Simulation summary

HfMoP2 in Imm2, -2.4% uniaxial strain along [001]
functional: DFT-PBEsol
Fermi velocity averaged over the Fermi surface: 3.118 10⁵ m/s
E(ε) − E(0): 5.521 meV per atom
uniaxial stress (+ tensile, − compressive): -4.810 GPa

Ti2SeS in Imm2, +1.5% biaxial strain in the (100) plane
functional: r²SCAN+SOC
Fermi velocity averaged over the Fermi surface: 2.330 10⁵ m/s

hexagonal HfN in P6_3/mmc, hexagonal, -2% (0001) biaxial strain
functional: DFT (LDA)
remark: doubtful
Fermi velocity averaged over the Fermi surface: 5.158 10⁵ m/s

rhombohedral Fe3Co in R-3m, rhombohedral, uniaxial strain ε = +1% along [11-20]
functional: DFT-PBE
Fermi velocity averaged over the Fermi surface: 2.505 10⁵ m/s
highest spin moment of any atom: 1.747 Bohr magnetons
uniaxial stress (+ tensile, − compressive): 2.306 GPa